* Mg2InHf3Ir6 (Immm): r2SCAN+SOC (remark: doubtful: it includes the strain energy of another functional's geometry) ΔE_mix vs. Fm-3m MgHfIr2 and Fm-3m InHfIr2 19.90 meV/atom